Calculations on an ordered monolayer of the phosphonic acid C11H26NO3P (R-PO(OH)2 → RPO3H* + ½ H2, R = 11-aminoundecyl) on bare Al(111) (4.84 molecules per nm², 1 per cell) with BEEF-vdW on rev-vdW-DF2 geometries (remark: not checked against measurements) yield a work function of the uncoated surface of 4.32 eV.

Calculations on an ordered monolayer of the carboxylic acid C12H25NO2 (R-COOH → RCOO* + ½ H2, R = 11-aminoundecyl) on clean Ir(111) single-crystal surface (4.49 molecules per nm², 2 per cell) with r²SCAN+rVV10 on rev-vdW-DF2 geometries (remark: not checked against measurements) yield a work function of the uncoated surface of 5.64 eV.

Calculations on an ordered monolayer of the phosphonic acid C7H9O3P (R-PO(OH)2 → RPO3H* + ½ H2, R = benzyl) on clean Ag(111) single-crystal surface (3.97 molecules per nm², 2 per cell) with optB88-vdW on rev-vdW-DF2 geometries (remark: not checked against measurements; noisy by about 0.05 eV) yield a work function of the uncoated surface of 4.81 eV.

Calculations on an ordered monolayer of the thiol C18H38S (R-SH → RS* + H*, R = octadecyl, H* on a surface anion) on unmodified RuO2 (110) surface (3.4 molecules per nm², 2 per cell) with optB88-vdW on rev-vdW-DF2 geometries (remark: not checked against measurements; r2SCAN+rVV10's magnetism here may be an artefact; noisy by about 0.05 eV) yield a work function of the uncoated surface of 5.76 eV.

Calculations on an ordered monolayer of the carboxylic acid C7H5F9O2 (R-COOH → RCOO* + ½ H2, R = 1H,1H,2H,2H-perfluorohexyl) on clean Ta(110) single-crystal surface (3.26 molecules per nm², 1 per cell) with r²SCAN+rVV10 on rev-vdW-DF2 geometries (remark: not checked against measurements) yield a work function of the uncoated surface of 5.00 eV.

With optB88-vdW on rev-vdW-DF2 geometries, we obtain for an ordered monolayer of the amine C8H19N (R-NH2 → RNH2*, R = octyl) on bare Pt(111) (5 molecules per nm², 1 per cell) (remark: not checked against measurements; noisy by about 0.05 eV) a work function of the uncoated surface of 5.99 eV.

With r²SCAN+rVV10 on rev-vdW-DF2 geometries, we obtain for an ordered monolayer of the phosphonic acid C10H6F17O3P (R-PO(OH)2 → RPO3H* + ½ H2, R = 1H,1H,2H,2H-perfluorodecyl) on clean Ti(0001) single-crystal surface (2.25 molecules per nm², 1 per cell) (remark: not checked against measurements; r2SCAN+rVV10's magnetism here may be an artefact) a work function of the uncoated surface of 4.63 eV.